monoclinic hafnia, Si_{Hf}-v_{O}, charge 0, on the O site with 3 Hf at 2.04 to 2.14 Å, atom: Hf with 6 O at 2.01 to 2.16 Å, 2.2 Å from the defect | r²SCAN | Bader charge of Hf (ground state): 2.60 e | change in the Bader charge of Hf (from the perfect crystal): -0.05 e